Calculated properties

r2SCAN's bands fitted to HSE06's (without spin-orbit coupling) gives Y$_{2}$ScN$_{3}$ (space group P-3m1) (temperature: 300, bands: hse06, carriers: electrons, doping: 19) a HSE06 bandgap used in the calculation of 0.99 eV.